Calculated properties

HSE06 on r2SCAN+rVV10 geometries run on a free-standing (100) film of 8 cation layers cut from tetragonal (P42/nmc) ZrO2, indexed on a 3.6 × 3.6 × 5.2 Å cell, at +1.5% biaxial strain, bare (remark: not checked against measurements; it may have no barrier to the lower form; only metastable) finished: surface energy (mean of both faces, relative to the equally strained crystal) = 1.59 J/m², energy relative to the bulk monoclinic (P21/c) phase without strain = 589.9 meV per cation, magnitude of the difference between its faces' vacuum levels = 0.00 eV
LDA on r2SCAN+rVV10 geometries run on freestanding (100)-oriented antipolar Pbca Hf0.5Zr0.5O2 thin film with a thickness of 6 cation layers, indexed on a 10.0 × 5.2 × 5.1 Å cell, Hf and Zr in alternate planes, in-plane lattice relaxed, with areas as cut, bare (remark: not checked against measurements) finished: surface energy (mean of both faces) = 2.05 J/m², energy relative to the bulk monoclinic (P21/c) phase = 593.0 meV per cation, energy of the crystal that it was cut from relative to the bulk monoclinic (P21/c) phase = 26.8 meV per cation, magnitude of the difference between its faces' vacuum levels = 0.00 eV
r2SCAN on r2SCAN+rVV10 geometries run on vacuum-separated HfO2 (-111) slab containing 5 cation layers and constructed from the monoclinic structure (space group P21/c), 3 NH3 adsorbed on each surface per 44 Å² cell (remark: not checked against measurements) finished: surface energy (mean of both faces, relative to the crystal and free NH3 at 0 K) = 0.25 J/m², energy relative to the bulk monoclinic (P21/c) phase and free NH3 at 0 K = 67.0 meV per cation, energy change from the bare film (per NH3 taken up, negative if favorable) = -0.921 eV